First-principles data

Within DFT (PBEsol), monoclinic Y₈CoIr₃Pd₂ (No. 6) is found to have a DOS near E_F (about ±0.4 eV) of 0.552 states/eV per atom and a mixing enthalpy with respect to R3̄m Y₄Ir₂Pd and R3̄m Y₄Co₂Pd of 2.025 meV atom⁻¹. A neutral Y vacancy defect (Vac(Y)) (site 1 of 2) in rhombohedral SrY₄Se₅ (No. 166) (30-atom host supercell) was studied in r2SCAN meta-GGA, where its DOS near E_F (about ±0.4 eV) equals 0.340 states/eV per atom. A neutral S vacancy defect (Va(S)) (site 2 of 3) in orthorhombic MoVS₃Se (No. 25) (24-atom host supercell) was studied in mBEEF, where its DOS near E_F (about ±0.4 eV) equals 0.399 states/eV per atom. A neutral Pt vacancy defect (Vac(Pt)) (next to 3 Ni and 9 Pt) in rhombohedral CoPt₂Ni₂ (No. 160) (35-atom host supercell) was studied in r2SCAN meta-GGA, where its DOS near E_F (about ±0.4 eV) equals 0.963 states/eV per atom, its spin polarization near the Fermi level equals -60.56 %, its net magnetic moment of the simulation cell (spin only) equals 28.95 μB and its largest local spin magnetic moment μ_spin equals 2.141 μB. A neutral Pt vacancy in Hf4FePt (P4/mcc) (24-atom cell) was studied in r²SCAN+rVV10, where its DOS near E_F (about ±0.4 eV) equals 1.020 states/eV per atom. A S-for-Br substitution (S(Br)) in cubic potassium hexabromoosmate(IV) (16.7% S-doped) was studied in DFT (PBEsol), where its DOS near E_F (about ±0.4 eV) equals 0.532 states/eV per atom. monoclinic Ta₂MoWSi₂C₆ (No. 8) was studied in BEEF-vdW, where its DOS near E_F (about ±0.4 eV) equals 0.412 states/eV per atom and its mixing enthalpy with respect to P3m1 TaMoSiC₃ and P3m1 TaWSiC₃ equals -2.093 meV atom⁻¹. A Cd-for-Ag substitution (Cd(Ag)) (next to 6 Ag and 6 Co) in trigonal Co₅Ag₂Cu (No. 156) (25% Cd-doped) was studied in DFT (PBEsol), where its DOS near E_F (about ±0.4 eV) equals 0.890 states/eV per atom, its spin polarization near the Fermi level equals -58.08 %, its net magnetic moment of the simulation cell (spin only) equals 16.06 μB and its largest local spin magnetic moment μ_spin equals 1.698 μB. trigonal Sc₃SnCN (No. 164) was studied in r²SCAN+SOC (remark: doubtful), where its DOS near E_F (about ±0.4 eV) equals 0.347 states/eV per atom. A Cl-for-C substitution (Cl(C)) (4-fold site) in rhombohedral Al₈C₃N₄ (No. 166) (site fraction 1/12) was studied in DFT-LDA, where its DOS near E_F (about ±0.4 eV) equals 0.099 states/eV per atom. TiPtAuCu (I-4m2) was studied in DFT-LDA, where its DOS near E_F (about ±0.4 eV) equals 0.824 states/eV per atom. A Pb-for-In substitution (Pb(In)) (6-fold site) in orthorhombic In₂BiSe₄ (No. 74) (site fraction 1/8) was studied in HSE06 hybrid DFT, where its DOS near E_F (about ±0.4 eV) equals 0.159 states/eV per atom. An In-for-Sn substitution (In(Sn)) in hexagonal Zr₅ZnSn₃ (No. 193) (site fraction 1/12) was studied in r²SCAN+SOC, where its DOS near E_F (about ±0.4 eV) equals 0.708 states/eV per atom. monoclinic CePd₂Al₇In (No. 8) was studied in HSE06 hybrid DFT, where its DOS near E_F (about ±0.4 eV) equals 0.175 states/eV per atom, its spin polarization near the Fermi level equals -0.12 % and its largest local spin magnetic moment μ_spin equals 0.989 μB. Within r²SCAN+rVV10, an Au-for-Ni substitution (Au(Ni)) (site 2 of 5) in tetragonal TiNi₁₂Sb₃ (No. 123) (8.33% Au-doped) is found to have a DOS near E_F (about ±0.4 eV) of 0.720 states/eV per atom. A neutral Mo vacancy defect (Vac(Mo)) (next to 12 Al) in trigonal Mo₂CuAl₉ (No. 149) (36-atom host supercell) was studied in HSE06 hybrid DFT, where its DOS near E_F (about ±0.4 eV) equals 0.352 states/eV per atom. Within r2SCAN meta-GGA, monoclinic Mg₃ScZr₂ (No. 12) is found to have a DOS near E_F (about ±0.4 eV) of 0.871 states/eV per atom. A Ca-for-Cu substitution (Ca(Cu)) in T′-lanthanum copper oxide (No. 139) (site fraction 1/5) was studied in DFT (PBEsol) (remark: doubtful: a missing or small moment may come from starting with too little spin, or none), where its DOS near E_F (about ±0.4 eV) equals 0.085 states/eV per atom. A Ga-for-Pt substitution (Ga(Pt)) in L12 Pt₃Ag (16.7% Ga-doped) was studied in DFT (PBEsol), where its DOS near E_F (about ±0.4 eV) equals 0.560 states/eV per atom. A neutral B interstitial in GdPd2O4 (I41/a) (28-atom cell) was studied in HSE06 hybrid DFT, where its DOS near E_F (about ±0.4 eV) equals 0.089 states/eV per atom, its spin polarization near the Fermi level equals -36.95 % and its largest local spin magnetic moment μ_spin equals 6.934 μB. A15 Cr₃Pt was studied in vdW-DF-C09, where its DOS near E_F (about ±0.4 eV) equals 1.342 states/eV per atom. Sb substituting for Pb in MgRuPb2O6 (C2/m) (1 in 6) was studied in DFT (PBEsol), where its DOS near E_F (about ±0.4 eV) equals 0.401 states/eV per atom, its spin polarization near the Fermi level equals 12.27 %, its net magnetic moment of the simulation cell (spin only) equals 5.053 μB and its largest local spin magnetic moment μ_spin equals 0.983 μB. orthorhombic Co₅Cu (No. 31) was studied in r2SCAN meta-GGA, where its DOS near E_F (about ±0.4 eV) equals 0.741 states/eV per atom, its spin polarization near the Fermi level equals -63.73 % and its largest local spin magnetic moment μ_spin equals 1.908 μB. hexagonal Zr₃Ti₃GaSb₂ (No. 189) was studied in rSCAN (remark: doubtful: the cell isn't fully relaxed), where its DOS near E_F (about ±0.4 eV) equals 0.516 states/eV per atom.